Calculations on the gas-phase dissociative ionization e⁻ + Ni(NMe2)2 → Ni(NMe2)⁺ + NMe2 + 2 e⁻ with PBE0-D3(BJ)//ωB97X-D3(BJ) (remark: not checked against measurements; a ground state's spin is unsure) yield a thermochemical threshold at 0 K of 9.55 eV.

With r²SCAN-D4//ωB97X-D3(BJ), we obtain for the gas-phase dissociative electron attachment e⁻ + ZrCp(OH)2 → Zr(OH)2 + Cp⁻ (remark: not checked against measurements; a ground state's spin is unsure) a thermochemical threshold at 0 K of 2.73 eV.

With ωB97M-V//ωB97X-D3(BJ), we obtain for the gas-phase ion-pair formation e⁻ + SbCl2(OMe) → SbCl2⁻ + OCH3⁺ (rearranged) + e⁻ (remark: not checked against measurements; a ground state's spin is unsure) a thermochemical threshold at 0 K of 8.34 eV.

With PBE0-D3(BJ)//ωB97X-D3(BJ), we obtain for the gas-phase dissociative ionization e⁻ + Mn(MeCp)(CO)2 → Mn(MeCp)(CO)⁺ + CO + 2 e⁻ (remark: not checked against measurements; a ground state's spin is unsure) a thermochemical threshold at 0 K of 7.22 eV.

With B2GP-PLYP-D3(BJ)//ωB97X-D3(BJ), we obtain for the gas-phase dissociative electron attachment e⁻ + AlMe(Me-amd) → Al(Me-amd)⁻ + CH3 (Me-amd: N,N'-dimethylacetamidinato) (remark: not checked against measurements) a thermochemical threshold at 0 K of 2.41 eV.

With ωB97M-V//ωB97X-D3(BJ), we obtain for the gas-phase dissociative electron attachment e⁻ + ZnMe(NHMe) → ZnMe + NHMe⁻ (remark: not checked against measurements) a thermochemical threshold at 0 K of 2.86 eV.

Calculations on the gas-phase dissociative electron attachment e⁻ + ZnMe(NCO) → Zn(NCO) + CH3⁻ with CCSD(T)//ωB97X-D3(BJ) (remark: not checked against measurements) yield a thermochemical threshold at 0 K of 3.36 eV.

Calculations on the gas-phase dissociative ionization e⁻ + Si(CH2tBu)(OMe)3 → Si(CH2tBu)(OMe)2⁺ + OCH3 + 2 e⁻ with r²SCAN-D4//ωB97X-D3(BJ) (remark: not checked against measurements) yield a thermochemical threshold at 0 K of 10.63 eV.

Calculations on the gas-phase dissociative ionization e⁻ + Ge(SiMe3)Cl3 → Ge(SiMe3)Cl2⁺ + Cl + 2 e⁻ with B2GP-PLYP-D3(BJ)//ωB97X-D3(BJ) (remark: not checked against measurements) yield a thermochemical threshold at 0 K of 10.81 eV.

With PBE0-D3(BJ)//ωB97X-D3(BJ), we obtain for the gas-phase dissociative ionization e⁻ + C3F3 → CF2⁺ + C2F + 2 e⁻ (parent molecule: trifluoropropargyl radical) (remark: not checked against measurements) a thermochemical threshold at 0 K of 15.58 eV.

Calculations on the gas-phase dissociative ionization e⁻ + RuBr2(CO)4 → RuBr(CO)4 + Br⁺ + 2 e⁻ with r²SCAN-D4//ωB97X-D3(BJ) (remark: not checked against measurements) yield a thermochemical threshold at 0 K of 14.43 eV.

Calculations on the gas-phase dissociative electron attachment e⁻ + Ta(OMe)2 → Ta(OMe) + OCH3⁻ with B2GP-PLYP-D3(BJ)//ωB97X-D3(BJ) (remark: not checked against measurements; a ground state's spin is unsure; spin-contaminated) yield a thermochemical threshold at 0 K of 4.17 eV.

With CCSD(T)//ωB97X-D3(BJ), we obtain for the gas-phase dissociative ionization e⁻ + Ge(NH2)2 → Ge(NH2) + NH2⁺ + 2 e⁻ (remark: not checked against measurements) a thermochemical threshold at 0 K of 14.73 eV.

Calculations on the gas-phase ion-pair formation e⁻ + SnH2I → SnHI⁺ + H⁻ + e⁻ with CCSD(T)//ωB97X-D3(BJ) (remark: not checked against measurements) yield a thermochemical threshold at 0 K of 9.59 eV.

With r²SCAN-D4//ωB97X-D3(BJ), we obtain for e + RhH(CO)₂ → H + Rh(CO)₂+ + 2e (dissociative ionization, gas phase) (remark: not checked against measurements; a ground state's spin is unsure) a thermochemical threshold at 0 K of 10.87 eV.

With PBE0-D3(BJ)//ωB97X-D3(BJ), we obtain for the gas-phase ion-pair formation e⁻ + Mg(NMe2) → Mg⁺ + NMe2⁻ + e⁻ (remark: not checked against measurements) a thermochemical threshold at 0 K of 8.41 eV.

Calculations on the gas-phase DEA reaction S₂F₂ + e⁻ → SSF⁻ + F (parent molecule: disulfur difluoride) with ωB97M-V//ωB97X-D3(BJ) (remark: not checked against measurements) yield a thermochemical threshold at 0 K of 1.26 eV.

Calculations on the gas-phase ion-pair formation e⁻ + SiCl2(SMe) → SiCl(SMe)⁺ + Cl⁻ + e⁻ with PBE0-D3(BJ)//ωB97X-D3(BJ) (remark: not checked against measurements) yield a thermochemical threshold at 0 K of 8.07 eV.

Calculations on IrH(CO)₂⁻ formation from gaseous IrH(CO)₃ by electron-induced dipolar dissociation with loss of CO⁺ with r²SCAN-D4//ωB97X-D3(BJ) (remark: not checked against measurements) yield a thermochemical threshold at 0 K of 14.16 eV.

Calculations on the gas-phase dissociative ionization e⁻ + Al(OH)3 → Al(OH)2⁺ + OH + 2 e⁻ with B2GP-PLYP-D3(BJ)//ωB97X-D3(BJ) (remark: not checked against measurements; a structure keeps a stray imaginary mode) yield a thermochemical threshold at 0 K of 12.72 eV.

With B2GP-PLYP-D3(BJ)//ωB97X-D3(BJ), we obtain for the gas-phase DEA reaction TaCl₄(OSiH₃) + e⁻ → TaCl₃(OSiH₃)⁻ + Cl (remark: not checked against measurements) a thermochemical threshold at 0 K of 2.33 eV.

Calculations on the gas-phase dissociative electron attachment e⁻ + Hf(EtCp)(NMe2)3 → Hf(NMe2)3 + EtCp⁻ with r²SCAN-D4//ωB97X-D3(BJ) (remark: not checked against measurements) yield a thermochemical threshold at 0 K of 2.48 eV.

With B2GP-PLYP-D3(BJ)//ωB97X-D3(BJ), we obtain for the gas-phase dissociative ionization e⁻ + [AlMe2(OiPr)]2 → AlMe2(OiPr)⁺ + AlMe2(OiPr) + 2 e⁻ (remark: not checked against measurements) a thermochemical threshold at 0 K of 11.53 eV.

With PBE0-D3(BJ)//ωB97X-D3(BJ), we obtain for the gas-phase dissociative ionization e⁻ + Zr(CF3)(OMe)3 → Zr(OMe)3 + CF3⁺ + 2 e⁻ (remark: not checked against measurements) a thermochemical threshold at 0 K of 12.16 eV.

With ωB97M-V//ωB97X-D3(BJ), we obtain for the gas-phase DEA reaction ZrHCl₂ + e⁻ → ZrHCl⁻ + Cl (remark: not checked against measurements) a thermochemical threshold at 0 K of 4.23 eV.

Calculations on the gas-phase dissociative ionization e⁻ + Hf(NMe2)(OEt) → Hf(NMe2) + OEt⁺ (rearranged) + 2 e⁻ with PBE0-D3(BJ)//ωB97X-D3(BJ) (remark: not checked against measurements) yield a thermochemical threshold at 0 K of 11.36 eV.

With r²SCAN-D4//ωB97X-D3(BJ), we obtain for the gas-phase ion-pair formation e⁻ + CF3C≡CF → CF3⁺ + C2F⁻ + e⁻ (parent molecule: tetrafluoropropyne) (remark: not checked against measurements) a thermochemical threshold at 0 K of 11.19 eV.

Calculations on the gas-phase DEA channel Mo(CF₃)F₅ + e⁻ → MoF₅ + CF₃⁻ with PBE0-D3(BJ)//ωB97X-D3(BJ) (remark: not checked against measurements) yield a thermochemical threshold at 0 K of -0.70 eV.

Calculations on the TaCl₃I + Cl⁺ + 2e⁻ channel in the electron ionization of gas-phase TaCl₄I with ωB97M-V//ωB97X-D3(BJ) (remark: not checked against measurements) yield a thermochemical threshold at 0 K of 16.45 eV.

Calculations on the gas-phase dissociative ionization e⁻ + WPhF5 → WF5 + Ph⁺ + 2 e⁻ with B2GP-PLYP-D3(BJ)//ωB97X-D3(BJ) (remark: not checked against measurements) yield a thermochemical threshold at 0 K of 10.84 eV.

With ωB97M-V//ωB97X-D3(BJ), we obtain for the gas-phase ion-pair formation e⁻ + Nb(NtBu)H → NbH⁻ + NtBu⁺ (rearranged) + e⁻ (remark: not checked against measurements; unsure, as CCSD(T) disagrees; a ground state's spin is unsure) a thermochemical threshold at 0 K of 10.56 eV.

With B2GP-PLYP-D3(BJ)//ωB97X-D3(BJ), we obtain for the gas-phase dissociative electron attachment e⁻ + AlMe2(dmae) → AlMe2 + dmae⁻ (dmae: 2-dimethylaminoethoxo) (remark: not checked against measurements) a thermochemical threshold at 0 K of 4.16 eV.